Computed values

When KTeSe in P4$_{1}$2$_{1}$2 is calculated with HSE, the calculated bandgap is 2.1 eV.

We ran HSE on CdGe$_{2}$O$_{5}$ in P$\bar{1}$ and found that its calculated bandgap is 3.6 eV.

We ran HSE on AgCd(NO$_{2}$)$_{3}$ in R3 and found that its calculated bandgap is 4.4 eV.

When 1T-Lu$_{2}$CCl$_{2}$ is calculated with HSE, the calculated bandgap is 1.7 eV.

When RbAgTe in I4$_{1}$md is calculated with HSE, the calculated bandgap is 1.2 eV.

When K2HfSe3 in C2/m is calculated with HSE, the calculated bandgap is 2.8 eV.

When SrGeH$_{6}$ in R$\bar{3}$m is calculated with HSE, the calculated bandgap is 1.5 eV.

We ran PBE0 on GeF$_{3}$ in P2$_{1}$ and found that its calculated bandgap is 6.3 eV.

We ran r²SCAN on RbCr$_{3}$As$_{3}$ in P2$_{1}$/m and found that its calculated bandgap is 0.0 eV.

When NaCu2ZnS3 in R3m is calculated with r²SCAN, the calculated bandgap is 0.0 eV.

When KBeAs in P6$_{3}$/mmc is calculated with GGA-PBE, the calculated bandgap is 1.0 eV.

We ran r2SCAN+rVV10 on Sr$_{2}$GaGeN in P2$_{1}$/m and found that its calculated bandgap is 0.2 eV.

We ran HSE on PbZrS$_{3}$ in Pnma and found that its calculated bandgap is 1.9 eV.

When KNa2B3O6 in C2/c is calculated with HSE, the calculated bandgap is 6.0 eV.

We ran G0W0 with spin-orbit coupling on RbBiF$_{4}$ in P4/mmm and found that its calculated bandgap is 5.8 eV.

When double perovskite Pb$_{2}$MgTeO$_{6}$ in Fm$\bar{3}$m is calculated with HSE, the calculated bandgap is 4.2 eV.